First-principles data

| Compound | Case | Method | Remark | Result |
|---|---|---|---|---|
| Y at the coincidence interface of Cu(111) with N-terminated TiN(111) | one solute atom per 0.66 nm², matched at 4:3 surface cells, rotated by 30°, TiN strained by -2.4% and -2.4% | DFT-PBEsol | the same calculation in r2SCAN missed its lab check; an idealized interface, with no sites tried inside the TiN; may depend strongly on the coverage; the two sides sheared, so it depends on the coverage | Rice-Wang strengthening energy per solute atom (positive = strengthening, negative = embrittling), solute remaining on the Cu surface 0.73 eV |
| Ge substituting on the Cu site at the (211) twin interface in the θ phase CuAl2 | areal solute density 1/0.74 nm⁻² | RPBE | not checked against measurements | Rice-Wang change in cleavage work per impurity atom (negative when embrittling), impurity at its minimum-energy site on either cleaved surface -1.12 eV |
| W replacing Al at the coincidence-site interface joining the (111) face of Al3Sc to a graphene bilayer | area per solute 0.87 nm², commensurate at 3:16 surface cells, twist angle of 30°, in-plane strains of 1.8% and 1.8% in the graphene | r2SCAN+rVV10 | the same calculation in r2SCAN missed its lab check; an idealized interface, with no sites tried inside the graphene | change in Griffith work of interfacial separation per solute atom (Rice-Wang, negative if embrittling), solute on the Al3Sc fracture surface 0.04 eV; solute-induced change in the work of separation per unit area, with the solute left on the Al3Sc fracture surface 0.01 J/m^2 |
| Ti-segregated Ir(111)/TiN(001) coincidence interface | one solute per 1.02 nm² of interface, lattice-matched at 16:11 surface cells with a 4.3° twist, mismatch strain of 3.6% and 0.3% taken up by TiN | DFT-r2SCAN | this method missed its lab check; an idealized interface, with no sites tried inside the TiN | Rice-Wang strengthening energy per solute atom (positive = strengthening, negative = embrittling), solute remaining on the Ir surface -0.20 eV; change in work of separation per unit area (solute on the Ir fracture surface) -0.03 J/m^2 |
| Br at the coincidence interface of Cu(111) with β-Si3N4(0001) | one solute atom per 0.50 nm², matched at 9:1 surface cells, rotated by 0°, Si3N4 strained by -0.3% and -0.3% | DFT-r2SCAN | this method missed its lab check; an idealized interface, with no sites tried inside the Si3N4; may not be fully relaxed; the conductor would break within itself first; the fracture surfaces are metastable | Rice-Wang strengthening energy per solute atom (positive = strengthening, negative = embrittling), solute remaining on the Cu surface -3.20 eV; change in work of separation per unit area (solute on the Cu fracture surface) -1.03 J/m^2 |
| Ni at the Ru(0001)/Ti(0001) coincidence interface | 1 solute per 1.01 nm², 16:13 surface unit cell match, twist angle 13.9°, Ti strain 2.2% and 2.2% | RPBE | the same calculation in r2SCAN missed its lab check; an idealized interface, with no sites tried inside the Ti; the conductor would break within itself first | Rice-Wang strengthening energy per solute atom (positive = strengthening, negative = embrittling), solute remaining on the Ru surface 0.10 eV |
| RhAl (CsCl prototype), Σ3 (112)[1-10] symmetric tilt grain boundary, Mg on Al site | areal solute density 1/0.87 nm⁻² | DFT-PBEsol | not checked against measurements | Rice-Wang change in cleavage work per impurity atom (negative when embrittling), impurity at its minimum-energy site on either cleaved surface -0.30 eV |
| Cl at the coincidence interface of Ru(0001) with N-terminated wurtzite AlN(000-1) | one solute atom per 0.76 nm², matched at 4:3 surface cells, rotated by 30°, AlN strained by 0.5% and 0.5% | RPBE | the same calculation in r2SCAN missed its lab check; an idealized interface, with no sites tried inside the AlN; includes a transfer of charge that parted faces wouldn't have | change in Griffith work of interfacial separation per solute atom (Rice-Wang, negative if embrittling), solute on the AlN fracture surface -3.05 eV |
| Si-terminated CoSi2(111)/Ru(0001) coincidence interface with P on the Co site | 1 solute per 0.86 nm², 7:13 surface unit cell match, twist angle 5.2°, Ru strain 2% and 2% | RPBE | the same calculation in r2SCAN missed its lab check; an idealized interface, with no sites tried inside the Ru; the conductor would break within itself first | Rice-Wang strengthening energy per solute atom (positive = strengthening, negative = embrittling), solute remaining on the Ru surface -1.60 eV |
| Mo replacing Co at the coincident-site interface formed by Si-terminated CoSi2(111) and β-Si3N4(0001) | one solute per 0.49 nm² of interface, lattice-matched at 4:1 surface cells with a 0° twist, mismatch strain of -1.2% and -1.2% taken up by Si3N4 | DFT-PBEsol | the same calculation in r2SCAN missed its lab check; an idealized interface, with no sites tried inside the Si3N4; depends on the coverage, as the cell is narrow; the fracture surfaces are metastable | change in Griffith work of interfacial separation per solute atom (Rice-Wang, negative if embrittling), solute on the CoSi2 fracture surface 0.42 eV |
| Si solute at the Σ5(210)[001] STGB in fcc Ir | areal solute density 1/0.83 nm⁻² | DFT-PBEsol | only its sign in r2SCAN was checked against measurements; the fracture surfaces are metastable | Rice-Wang change in cleavage work per impurity atom (negative when embrittling), impurity at its minimum-energy site on either cleaved surface -0.72 eV |
| interstitial B at the Σ9 (221)[1-10] symmetric tilt grain boundary in CsCl-type RuAl | one solute atom per 0.80 nm² | DFT-PBEsol | not checked against measurements; the fracture surfaces are metastable | change in Griffith work of interfacial separation per solute atom (Rice-Wang, negative if embrittling), solute kept at the site where cleavage finds it -0.32 eV |